{"formula": "GeH3I + HI → GeH2I2 + H2 (gas-phase protonolysis)", "xc": "ωB97X-D3(BJ)", "r_Ge–I (new bond in product 1) [Å]": 2.48, "MBO of the newly formed Ge–I bond in product 1": 1.06, "Hirshfeld atomic charge of germanium in product 1 [e]": 0.26, "distance between the two newly bonded H atoms in the second product [Å]": 0.76, "Mayer bond order (MBO) of the H–H bond formed in the second product": 1.00}